Computed values

1. Zr4InAlN2 in P-6m2: PET-OMAD-S (machine-learned potential) cell volume per atom 16.5 Å³/atom
2. Mg4ZrSnO8 in P2/m, +4.5% biaxial strain in the (001) plane: r²SCAN longest center-to-vertex distance in the Mg coordination polyhedron 2.542 Å, out-of-plane strain normal to (001) -2.923 %
3. GaN (gallium nitride) in P63/mmc: PET-OMAD-S (machine-learned potential) relative energy vs. the wurtzite polymorph 569.8 meV/atom
4. LiPdO6Cl in P312: RPBE me* 1.59 m₀